DFT results

the CuClI(100) surface (space group P-1, triclinic) (12.1 Å thick) was studied in HSE06 (remark: doubtful: it includes the strain energy of another functional's geometry), where its γ_surf equals 0.2 J m-2. Within MACE-MPA-0 (machine-learned potential), a (101) slab of gold silver sulfide AuAg2S2 (space group I4/mmm, tetragonal) (3.6 Å thick) is found to have a γ_surf of 0.3 J m-2. Within PET-OMat-S (machine-learned potential), the (010) surface of La6CuSe5 (space group C2/m) (19.1 Å film) is found to have a γ_surf of 0.8 J m-2. the intermetallic ScZrTiAl(100) surface (space group P4/nmm, tetragonal) (8.3 Å thick) was studied in r2SCAN, where its γ_surf equals 1.6 J m-2. Within optPBE-vdW, the (100) surface of CdZn4S2Se3 (space group Imm2) (7.9 Å film) (remark: doubtful: it includes the strain energy of another functional's geometry) is found to have a γ_surf of 0.5 J m-2. Within r2SCAN, the Al3In2P3Sb2(11-20) surface (space group R3m, rhombohedral) (8.3 Å thick) is found to have a γ_surf of 0.5 J m-2. Within EAM (force field), the intermetallic Co4Pt3Pd2Ni(110) surface (space group P4/mmm, tetragonal) (3.8 Å thick) is found to have a γ_surf of 2.3 J m-2. Within HISS, a (010) slab of silver tin arsenide AgSn2As3 (space group Cc, monoclinic) (12.8 Å thick) (remark: doubtful: it includes the strain energy of another functional's geometry) is found to have a γ_surf of 0.5 J m-2. Within r2SCAN, the intermetallic SrScPt2Ga2(10-10) surface (space group P-3m1, trigonal) (11.4 Å thick) is found to have a γ_surf of 1.5 J m-2. the intermetallic Nb2Sn3(110) surface (space group Cmce, orthorhombic) (11.2 Å thick) was studied in PET-MAD-S 1.6 (machine-learned potential), where its γ_surf equals 1.1 J m-2. Within PBEsol, the La2AsSb(110) surface (space group P4/mmm, tetragonal) (12.6 Å thick) is found to have a γ_surf of 0.6 J m-2. Within r2SCAN, the (010) surface of La3Pt4Ge2 (space group C2/m) (6.5 Å film) (remark: doubtful: it includes the strain energy of another functional's geometry) is found to have a γ_surf of 1.3 J m-2. Within HISS, the intermetallic Pd3NiCu2(110) surface (space group P4/mmm, tetragonal) (6.2 Å thick) (remark: doubtful: it includes the strain energy of another functional's geometry) is found to have a γ_surf of 1.2 J m-2. Within EAM (force field), the intermetallic TaW6(100) surface (space group I4/mmm, tetragonal) (7.9 Å thick) is found to have a γ_surf of 2.9 J m-2. Within r2SCAN, the (11-20) surface of Mg4PtPdGe2 (space group P-6m2) (8.8 Å film) is found to have a γ_surf of 0.9 J m-2. Within PBEsol, a (100) slab of technetium phosphide Tc2P3 (space group C2/m, monoclinic) (15.3 Å thick) is found to have a γ_surf of 1.4 J m-2.